Crystal, Symmetry, Functional, Remark, "E_mix (ref. AlPSe₃ and AlPS₃, both C2/m) [meV/atom]"
Al₂P₂SeS₅, Cm, HSE06+D3(BJ), -, 17.68
AlPSeS2, C2/m, MN15, doubtful: it includes the strain energy of another functional's geometry, 37.45